At the ωB97X-D3(BJ) level, gaseous W(CO)5(PH3)⁻ (doublet, in loosely held pieces, anion of: pentacarbonyl(phosphine)tungsten) shows a net Hirshfeld charge on the W atom of -0.04 e and a Hirshfeld spin population on the W atom of 0.27.